Calculated properties

When a carbon interstitial defect in wurtzite AlN (space group P63mc) (in its lowest form at each charge) is calculated with r2SCAN (remark: not checked against measurements), the lowest principal value of the elastic dipole (positive if it expands the crystal) (charge +2, Fermi level at the valence band top) is 8.4 eV, the middle principal value of the elastic dipole (positive if it expands the crystal) (charge +2, Fermi level at the valence band top) is 8.4 eV and the highest principal value of the elastic dipole (positive if it expands the crystal) (charge +2, Fermi level at the valence band top) is 30.6 eV.

We ran HSE06 on a fluorine atom occupying an oxygen lattice site complexed with a hydrogen interstitial defect in cubic Sc2O3 (space group Ia-3) (in its lowest form at each charge) (remark: the pair may not be bound; not checked against measurements) and found that its lowest principal value of the elastic dipole (positive if it expands the crystal) (charge +2, Fermi level at the valence band top) is 3.3 eV, its middle principal value of the elastic dipole (positive if it expands the crystal) (charge +2, Fermi level at the valence band top) is 5.0 eV and its highest principal value of the elastic dipole (positive if it expands the crystal) (charge +2, Fermi level at the valence band top) is 7.4 eV.